Computed values

At the PBEsol level, the neutral cesium vacancy in rock-salt CsCl (space group Fm-3m) (32-atom supercell, Cs-rich conditions) shows a defect formation enthalpy ΔH_f of 5.22 eV.
At the r2SCAN level, the neutral zinc vacancy in Mg3ZnO4 (space group Cmmm) (32-atom supercell, referenced to the pure elements) shows a defect formation enthalpy ΔH_f of 5.86 eV.
According to PBEsol, a neutral lithium interstitial defect in GaAs (32-atom supercell, Ga-rich conditions) (remark: doubtful: it includes the strain energy of another functional's geometry) has a defect formation enthalpy ΔH_f of -0.05 eV.
According to PET-OMat-S (machine-learned potential), the neutral indium vacancy in Ag2InSn (space group P4/mmm) (32-atom supercell, referenced to the pure elements) has a defect formation enthalpy ΔH_f of 0.25 eV.
At the PBE level, a neutral Sn vacancy in SnGe (space group Pmma) (32-atom cell, Ge-rich) shows a defect formation enthalpy ΔH_f of 1.60 eV.
According to MACE-MPA-0 (machine-learned potential), the neutral oxygen vacancy in Mg2GeO4 (space group Fd-3m) (28-atom supercell, referenced to the pure elements) has a defect formation enthalpy ΔH_f of 4.97 eV.
At the SevenNet-l3i5 (machine-learned potential) level, the neutral fluorine vacancy (site 2 of 4) in Mg3CdF8 (space group Pmmm) (36-atom supercell, referenced to the pure elements) shows a defect formation enthalpy ΔH_f of 5.19 eV.
According to r2SCAN, the neutral carbon vacancy in Si4GeC3 (space group P-43m) (32-atom supercell, referenced to the pure elements) (remark: doubtful: it includes the strain energy of another functional's geometry) has a defect formation enthalpy ΔH_f of -0.63 eV.
According to LDA, neutral antisite bismuth on the selenium sublattice (3-fold site) in BiSbSeTe2 (space group P1) (30-atom supercell, referenced to the pure elements) (remark: doubtful: it includes the strain energy of another functional's geometry) has a defect formation enthalpy ΔH_f of 0.87 eV.
At the SevenNet-l3i5 (machine-learned potential) level, the neutral oxygen vacancy (site 3 of 5) in coesite (SiO2) (space group C2/c) (24-atom supercell, O-rich conditions) shows a defect formation enthalpy ΔH_f of 6.50 eV.
At the SevenNet-l3i5 (machine-learned potential) level, a neutral copper interstitial defect in SrCd2As2 (space group P-3m1) (+1.2% biaxial strain in the (0001) plane of the ordered structure, 30-atom supercell, referenced to the pure elements) shows a defect formation enthalpy ΔH_f of 0.87 eV.
According to PBEsol, the neutral germanium vacancy (site 4 of 4) in Ge2Si3 (space group Imm2) (30-atom supercell, Ge-rich conditions) (remark: doubtful: it includes the strain energy of another functional's geometry) has a defect formation enthalpy ΔH_f of 3.22 eV.
At the PBE level, a neutral Mo vacancy (next to 8 Mo) in TiMo6 (space group P-1) (28-atom cell, Ti-rich) (remark: doubtful: it includes the strain energy of another functional's geometry) shows a defect formation enthalpy ΔH_f of 3.23 eV.
At the MACE-MPA-0 (machine-learned potential) level, a neutral titanium interstitial in alpha-Ti (space group P63/mmc) (36-atom supercell, referenced to the pure elements) shows a defect formation enthalpy ΔH_f of 2.76 eV.
At the AM05 level, a neutral Hf vacancy in HfZr2N3 (space group P-3m1) (24-atom cell, from the pure elements) (remark: doubtful: it includes the strain energy of another functional's geometry) shows a defect formation enthalpy ΔH_f of 3.35 eV.
At the PET-OMat-S (machine-learned potential) level, neutral antisite germanium on the silicon sublattice (site 1 of 6) in Ge5Si3 (space group Cm) (32-atom supercell, Ge-rich conditions) shows a defect formation enthalpy ΔH_f of 0.06 eV.
According to SevenNet-l3i5+D3(BJ) (machine-learned potential), the neutral oxygen vacancy in CdO (space group P42/mnm) (32-atom supercell, O-rich conditions) has a defect formation enthalpy ΔH_f of 2.70 eV.
According to PBEsol, the neutral sulfur vacancy (next to 3 Mo) in WMoS4 (space group P-6m2) (24-atom supercell, referenced to the pure elements) (remark: doubtful: it includes the strain energy of another functional's geometry) has a defect formation enthalpy ΔH_f of 3.11 eV.
At the PET-OMat-S+D3(BJ) (machine-learned potential) level, a neutral nitrogen interstitial in Al3InN4 (space group P-43m) (32-atom supercell, referenced to the pure elements) shows a defect formation enthalpy ΔH_f of 3.66 eV.
At the LDA level, the neutral oxygen vacancy in TiSiN2O (space group Cc) (30-atom supercell, referenced to the pure elements) (remark: doubtful: it includes the strain energy of another functional's geometry) shows a defect formation enthalpy ΔH_f of 6.07 eV.
At the LAK level, a neutral hydrogen interstitial defect in ZnS (space group P42/mnm) (32-atom supercell, S-rich conditions) (remark: doubtful: it includes the strain energy of another functional's geometry) shows a defect formation enthalpy ΔH_f of 2.38 eV.
According to PET-OMat-S (machine-learned potential), the neutral scandium vacancy in Sc2AlN3 (space group Immm) (30-atom supercell, referenced to the pure elements) has a defect formation enthalpy ΔH_f of 8.79 eV.
At the vdW-DF2 level, a neutral N interstitial in SnGe3Si2N8 (space group Pm) (28-atom cell, from the pure elements) (remark: doubtful: it includes the strain energy of another functional's geometry) shows a defect formation enthalpy ΔH_f of 4.84 eV.
At the PET-OMAD-S (machine-learned potential) level, the neutral lanthanum vacancy in anti-ThCr2Si2-type La2BiO2 (25-atom supercell, referenced to the pure elements) shows a defect formation enthalpy ΔH_f of 6.54 eV.
At the PET-OMat-S (machine-learned potential) level, a neutral In vacancy in In2GaAl3As6 (space group C2/m) (36-atom cell, from the pure elements) shows a defect formation enthalpy ΔH_f of 0.86 eV.
At the PBEsol level, a neutral Ni vacancy (next to 1 Au, 3 Cu, 6 Ni and 4 Sn) in Ni4AuCuSn2 (space group R-3m) (32-atom cell, from the pure elements) shows a defect formation enthalpy ΔH_f of 0.07 eV.
At the PET-OMat-S+D3(BJ) (machine-learned potential) level, the neutral phosphorus vacancy in InP (32-atom supercell, In-rich conditions) shows a defect formation enthalpy ΔH_f of 1.83 eV.
According to r2SCAN, neutral antisite tantalum on the antimony sublattice (site 1 of 2) in Ta3Mn3Sb2 (space group Pmm2) (32-atom supercell, referenced to the pure elements) (remark: doubtful: it includes the strain energy of another functional's geometry) has a defect formation enthalpy ΔH_f of 0.15 eV.
At the rev-vdW-DF2 level, neutral antisite bismuth on the antimony sublattice (next to 1 Se and 5 Te) in Bi2Sb2SeTe5 (space group P1) (30-atom supercell, referenced to the pure elements) shows a defect formation enthalpy ΔH_f of -0.24 eV.
According to r2SCAN, the neutral niobium vacancy in Nb2CAs MAX phase (space group P63/mmc) (32-atom supercell, referenced to the pure elements) has a defect formation enthalpy ΔH_f of 3.24 eV.
According to WC, a neutral lithium interstitial in LiCrSSe (space group R3m) (28-atom supercell, referenced to the pure elements) (remark: doubtful: it includes the strain energy of another functional's geometry) has a defect formation enthalpy ΔH_f of -0.07 eV.
According to TPSS, neutral antisite indium on the aluminum sublattice in InAl2Sb3 (space group I-4m2) (30-atom supercell, referenced to the pure elements) (remark: doubtful: it includes the strain energy of another functional's geometry) has a defect formation enthalpy ΔH_f of 0.18 eV.